{"formula": "aqueous [MoO2(C6H7O7)(OH)]", "case": "distorted octahedral, singlet, ligand bound by 1 alcohol O and 2 carboxyl O, protonated at carboxyl O ×3; ligand, in any protonation state: citrate", "xc": "ωB97M-V/SMD//B3LYP-D4 with no outer waters", "Wiberg bond order from Mo to the ligand's alcohol O": 0.67, "smallest Mo–O_carboxyl WBI": 0.16, "largest molybdenum–carboxyl oxygen Wiberg bond order": 0.17, "smallest Mo–O(oxo) WBI": 1.70, "largest Wiberg index of the Mo–oxido bonds": 1.72, "Mo–OH Wiberg bond index": 0.78}